{"formula": "AlCoFe2", "sg": "Immm, No. 71", "xc": "r2SCAN", "colour CIELAB (L*)": 76, "colour CIELAB (a*)": 0.00, "colour CIELAB (b*)": 0.00, "colour CIELAB (C*)": 0.00}
{"formula": "Ba11P10", "sg": "Immm, No. 71", "xc": "r2SCAN + SOC", "r2SCAN gap with the coupling [eV]": 0.86}